Calculated properties

PET-OMat-S (machine-learned potential) run on monoclinic Mo2Re2S5Se3 in Pm, monoclinic (remark: doubtful: it includes the strain energy of another functional's geometry) finished: energy of mixing from Mo4S5Se3 and Re4S5Se3 in the Pm structure = 5.279 meV/atom